Computed values

r²SCAN ΔSCF on r²SCAN+rVV10 geometries run on bare α-Al2O3(0001), surface Al atom (bonded to 3 O, and to Cl of the adsorbate; 0.4 Å above the adsorbate-free surface's top heavy atom) beside reacted WOCl4 (split into Cl2OW (on Al and O) and 2 × Cl (on Al)), coverage 0.73 per nm² (remark: its lab check passed, but had no case like this; its calibration, in a metal, may not carry over; other products may be lower) finished: Al 2p3/2 core ionization energy (relative to the vacuum level of the surface with no adsorbate, calibrated using one experimental peak) = 79.08 eV